Computed values

[r²SCAN ΔSCF on r²SCAN+rVV10 geometries] pristine anatase TiO₂(101), Xe atom (bonded to 2 F) of intact adsorbed XeF2, adsorption density 0.86 nm⁻² (remark: not checked against measurements; at best metastable, as a reacted form is lower; less sure, as electrons probably drifted into a level that the hole pulls down): Xe 3d5/2 CLS relative to Xe coordinated to 2 F in an isolated XeF₂ molecule = -1.25 eV, final-state effect on the Xe 3d5/2 core-electron binding energy shift from Xe bonded to 2 F in gaseous XeF₂ = -1.95 eV